Computed values

Within r2SCAN, hexagonal SnCuPr (P6$_{3}$/mmc, No. 194) is found to have a bulk elastic modulus of 74 GPa.
Within r2SCAN, monoclinic SnAlAu$_{2}$ (P2$_{1}$/m, No. 11) is found to have a bulk elastic modulus of 97 GPa.
Within r2SCAN, orthorhombic Zn$_{4}$SrBa (Imm2, No. 44) is found to have a bulk elastic modulus of 35 GPa.
monoclinic Ti$_{5}$ZnN$_{6}$ (C2/m, No. 12) was studied in r2SCAN, where its bulk elastic modulus equals 279 GPa.
Within r2SCAN, tetragonal BiPd$_{6}$Mn (P4/mmm, No. 123) is found to have a bulk elastic modulus of 152 GPa.
rhombohedral Ag$_{3}$LaSe$_{3}$ (R$\bar{3}$, No. 148) was studied in r2SCAN+rVV10, where its bulk elastic modulus equals 48 GPa.
Within r2SCAN, tetragonal Ga$_{3}$Ta$_{5}$ (I4/mcm, No. 140) is found to have a bulk elastic modulus of 199 GPa.
triclinic AsTeSe$_{2}$ (P1, No. 1) was studied in r2SCAN+rVV10, where its bulk elastic modulus equals 9 GPa.
Within r2SCAN, cubic AlMgCaBa (F$\bar{4}$3m, No. 216) is found to have a bulk elastic modulus of 26 GPa.
Ba5Pt2In (I4/mcm) was studied in r2SCAN, where its bulk elastic modulus equals 27 GPa.
monoclinic Al$_{3}$AgBa$_{2}$ (Cm, No. 8) was studied in r2SCAN, where its bulk elastic modulus equals 34 GPa.
Within r2SCAN, tetragonal Zn$_{2}$Ni$_{6}$CN (P4/mmm, No. 123) is found to have a bulk elastic modulus of 215 GPa.